DFT results

amorphous In-Zn oxide (In:Zn = 2:1), In atom (neighbours O at 2.07, 2.13, 2.17, 2.29 and 2.31 Å; H at 1.87 Å; nearest metal Zn at 3.22 Å; 1.87 Å from the defect) at an O vacancy holding two H (charge 0; as two H on metals; the missing O was bonded to 4 In; nearest metals In at 1.9 Å, In at 2.1 Å, In at 2.4 Å, In at 2.6 Å and In at 3.4 Å) by HSE06 ΔSCF on r²SCAN geometries (remark: not checked against measurements; a learned potential made the glass) => In 3d BE shift vs. mean In BE of the defect-free film -0.46 eV
dangling bond of N3≡Si• type near the GaN(11̄00)/Si₃N₄ interface, 4.5 Å into the amorphous Si3N4 from interface 1, total charge 0, reaction: Si• + H2 → Si-H + H by RPBE + transition-state theory with a kT/h prefactor (remark: one path at one site in one model; the released atom ends up bonded, not free; not checked against measurements) => lg(k_f/s⁻¹), ZPE-corrected, at 125 °C 8.7, lg(k_f/s⁻¹), ZPE-corrected, at 400 °C 10.6
bare GaAs(110), F atom (bonded to 2 Ga of the surface) of reacted SF6 (split into F3S (with no bond to the surface) and 3 × F (on Ga)), coverage 0.74 per nm² by HSE06 ΔSCF on r²SCAN+rVV10 geometries (remark: not checked against measurements; other products may be lower) => F 1s BE shift (reference: F attached to S in SF₆ vapor) -5.38 eV
ligand-exchange pathway from SiHCl₂CH₂CH₃ + Zn(C₂H₅)₂ to SiCl₂(CH₂CH₃)₂ + ZnH(C₂H₅) in the gas phase by transition-state theory with Eckart tunneling on ωB97M-V//ωB97X-D3(BJ) (remark: not checked against measurements) => log10 k_HPL at 100 °C (k in cm³/molecule/s) -32.3, log10 k_HPL at 200 °C (k in cm³/molecule/s) -29.0, log10 k_HPL at 300 °C (k in cm³/molecule/s) -26.8, log10 k_HPL at 400 °C (k in cm³/molecule/s) -25.2
interstitial Co in amorphous MgSiO₃, -1 charge state, Fermi level at the middle of the gap, averaged over supercells using the most stable site in each by HSE06 on r²SCAN geometries (remark: not checked against measurements; a learned potential made the glass; the glass settled further in some cells) => solution energy relative to an isolated Co atom 0.47 eV
free-standing (111) slab of polar orthorhombic (Pca21) HfO₂ with 10 cation layers, polarization along c, per 45 Å² cell: 4 H₂O on each side, 1 H⁺ removed from the positive side and added to the negative side by r²SCAN+rVV10 (remark: not checked against measurements; some molecules are loosely bound and turn easily; sensitive to the arrangement of H) => vacuum level on the side the polarization points toward minus that on the opposite side 1.32 eV, ionisation potential shift relative to the clean slab (measured from the bulk valence band maximum, averaged over the two faces) -1.66 eV
amorphous Ga2O3, Ga atom (neighbours O at 1.82, 1.88 and 1.92 Å; H at 1.54 Å; nearest metal Ga at 3.15 Å; 1.54 Å from the defect) at an O vacancy holding one H (charge -1; as H on metal; the missing O was bonded to 3 Ga; nearest metals Ga at 1.7 Å, Ga at 1.9 Å, Ga at 2.1 Å, Ga at 3.1 Å and Ga at 3.3 Å) by r²SCAN ΔSCF (remark: not checked against measurements; a learned potential made the glass; metals trap two of the electrons; includes a lasting rearrangement of the glass; without the cell's charged background, about 0.2 eV higher per unit of positive charge) => Ga 2p BE shift vs. mean Ga BE of the defect-free film -0.38 eV
cubic MgO (magnesium monoxide) [Fm3̄m, no. 225], defect pair of a nitrogen atom occupying an oxygen lattice site and a magnesium vacancy, charge -1, spin 1, about C2v symmetry, nucleus: O with 6 Mg at 2.09 to 2.11 Å, 3.01 Å from the atom with the most spin, mean of 2 alike by HSE06 hybrid DFT => ¹⁷O principal hyperfine coupling constant (smallest in magnitude) 1.07 MHz, ¹⁷O A-tensor eigenvalue of intermediate magnitude 1.48 MHz, principal component of A(¹⁷O) with the largest absolute value 1.50 MHz, core spin-polarisation contribution to A_iso(¹⁷O) -0.16 MHz
HCOOH* → CHOH* + O* step on an Ru(101̄5) slab with 1.2 chd per nm² already adsorbed, 1.69 nm² cell, chd: 1,3-cyclohexadiene by rev-vdW-DF2 => TS O···C distance (bond cleavage) 1.90 Å, abs(ν_imag) at the TS, rigid slab 300 cm-1, Bader charge on the adsorbate in the transition state (net) -0.70 e, zero-point energy contribution to the forward activation barrier -0.04 eV
atomic H adsorbed on Al/Ni-terminated NiAl(110) precovered with 2.4 acac per nm², 1.64 nm² cell, acac: acetylacetonate by optB88-vdW//rev-vdW-DF2 (remark: the same calculation in rev-vdW-DF2 missed its lab check on clean surfaces; the layer rearranges into a lower form than its reference; the clean surface's cell may differ in width) => shift in adsorption energy vs. the clean surface (positive if weaker) -0.10 eV
fivefold site of GaF₃(011̄2), reaction Ga* + 3 F* + iPrOH(g) → Ga vacancy + GaF2(OiPr)(g) + HF(g) at a top Ga atom (originally bonded to 5 F), 2.01 nm² supercell by RPBE//r²SCAN+rVV10 (remark: r2SCAN+rVV10 missed its lab check on which materials etch) => energy change of the overall reaction per etched atom 2.52 eV
tetragonal (P42/nmc) Hf0.5Zr0.5O2 with Y on 3.12% of the cation sites and P on 3.12% of the cation sites, stress-free, one quasi-random Hf15Zr15YPO64 cell by DFT-LDA (remark: the same calculation in r2SCAN+rVV10 missed its lab check) => ΔE vs. Pca2_1 -38.6 meV per formula unit
non-crystalline Nb₂O₅, reaction Nb-O + H2 → Nb-H + H-O of one molecule with one Nb-O bond, attack on Nb bonded to 7 O, cleaving one typical 1.89 Å bond to O that bridges 2 Nb at 139° by r²SCAN+rVV10 (remark: barely checked against measurements; a learned potential made the glass; other bonds change too; probably about 0.2 eV too low, to judge by coupled cluster on molecules; the search is unsure in glasses with a metal; reducing the cations instead may be far more favourable; the attacked bond doesn't fully break) => E_TS (vs. free gas + empty glass) 1.91 eV, transition-state energy above the molecule's lowest state beside the bond 1.88 eV
amorphous Ga-Zn oxide (Ga:Zn = 1:2), Zn atom (bonded to 4 O and 1 H; to 4 O without the defect; 1.73 Å from the defect) at interstitial H (charge -1; as H on metal; nearest metals Zn at 1.6 Å, Zn at 1.7 Å, Zn at 2.0 Å, Zn at 2.7 Å and Zn at 3.4 Å) by r2SCAN meta-GGA (remark: such values missed their lab check; a learned potential made the glass; usually not the lowest form at this charge) => ⁶⁷Zn NMR quadrupolar coupling parameter C_Q -10.1 MHz, asymmetry parameter of the nuclear quadrupole interaction 0.55
3C-SiC [F-43m], Rh on Si's site, net spin 0 μB at charge +1 and 1 μB at charge 0 by r2SCAN meta-GGA (remark: such values missed their lab check) => emission FWHM at 0 K for hole capture in charge state 0 0.34 eV
alpha-Al2O3 [R-3c], F on O's site next to Ge on Al's site, in its lowest form at each charge by HSE06 hybrid DFT (remark: the pair may not be bound; not checked against measurements) => relaxation volume in charge state +2 with the Fermi level at the valence band maximum 4.6 Å³, V_rel (q = +2, E_F = CBM) 21.0 Å³, sensitivity of the defect formation energy to biaxial tensile strain in the (001) plane, charge state +2, electron chemical potential at the VBM 49 meV/%, dE_f/dε for uniaxial stress ∥ [100] (ε > 0 in tension, q = +2, E_F = E_VBM, min. over orientations) -16 meV/%, strain coefficient of the formation energy (tension positive) for uniaxial loading along [100] with free lateral relaxation, most positive over orientations, charge +2, Fermi level at E_V 40 meV/%
CuAl2 [I4/mcm], free-standing 0.8 nm thick (100) film, 8 atomic layers, both faces Al-terminated and cut 1.09 Å above the next Al layer, with 3.5 O atoms/nm² adsorbed in an ordered layer on the top face, 300 K, current along [001] by r2SCAN meta-GGA (remark: not checked against measurements; partly reconstructed from the ideal cut) => ballistic conductance normalised to width 4.90 G₀/nm, ballistic electrical conductance divided by cross-section area 0.475 ×10¹⁵ S/m², ballistic conductance per area normalized to the bulk value 0.426, σ/σ_bulk in the constant relaxation time approximation with τ = τ_bulk 0.264, ballistic conductance normalized to the clean-film value in the same crystallographic direction 0.599
reaction Ni(CH2CHCH2)* → Ni* + CH2CHCH2* on Si-terminated NiSi2(111) precovered with 15.6 Ni per nm², supercell area of 1.15 nm² by rev-vdW-DF2 (remark: this method missed its lab check on clean surfaces' barriers; the saddle has no imaginary mode on a rigid slab; DFT didn't follow the whole path; the clean surface's value is doubtful; it binds differently on the clean surface) => transition-state energy relative to that on the clean surface, both referenced to the gas phase 1.04 eV
As vacancy decorated with 2 F near the interface of Al₂O₃ on an Ga-terminated GaAs(001) substrate, 1.7 Å from interface 1 into the GaAs, whose upper (001) face is cation-terminated and abuts Al₂O₃ by HSE06 hybrid DFT (remark: one site in one model) => total spin magnetization in charge state +1 0.00 μB
reaction MoCp2Cl2(g) + 5/4 NH3(g) → Mo(s) + 7/4 CpH(g) + 5/4 HCN(g) + 2 HCl(g) by r²SCAN+rVV10//rev-vdW-DF2 (remark: this method missed its lab check, putting depositions too far uphill) => ΔE_el for the reaction 4.16 eV, Δ_rG at 200 °C, p_i = 1 bar for every gas 1.62 eV, Δ_rG at 300 °C, p_i = 1 bar for every gas 1.18 eV, Δ_rG at 400 °C, p_i = 1 bar for every gas 0.74 eV
rock-salt SrO supercell with 1 of its 16 Sr atoms replaced by Be, fully optimized at 0 GPa, R3m space group by DD-PBE0 on r²SCAN+rVV10 geometries (remark: not checked against measurements) => computed band gap 5.81 eV
reaction Ni(iPr-dad)2* → Ni(iPr-dad)* + iPr-dad* on Ni/Si-terminated NiSi(111) precovered with 0.6 iPr-dad per nm², 1.54 nm² cell, iPr-dad: 1,4-diisopropyl-1,4-diazabutadiene by rev-vdW-DF2 (remark: this method missed its lab check on clean surfaces' barriers; the layer rearranges into a higher form than its reference, and a lower one may exist; DFT didn't follow the whole path) => forward activation barrier from the adsorbed reactant 0.50 eV
OH-terminated α-cristobalite SiO₂(101) with 4.9 single Si-OH groups per nm², band of the C-H stretch of CH3 bonded to Mo (one mode per cell) at the reacting site after the step O-MoCl4* + AlMe3 → O-MoMeCl3* + AlMe2Cl (earlier: MoCl5 binds at O-H and loses Cl as HCl), 1.6 nm² surface cell by DFT (PBEsol) (remark: the product may have lower forms) => average length of the bonds undergoing the stretching vibration 1.103 Å
C on Si's site near the interface of SiO2 on the polar faces of 4H-SiC, 0.9 Å into the amorphous SiO2 from interface 2, the C face, (000-1), of 4H-SiC against SiO2, at a site bonded to 1 C + 3 O by HSE06 hybrid DFT (remark: one site in one model; one charge is only metastable; this method missed its lab check; includes rebonding) => vertical transition level for charge -1 to 0 above the VBM of 4H-SiC 2.34 eV, reorganization energy in the final charge state, q = -1 → 0 2.77 eV, mass-weighted atomic displacement on charge capture or emission, ΔQ (0/-1) 5.9 amu^½ Å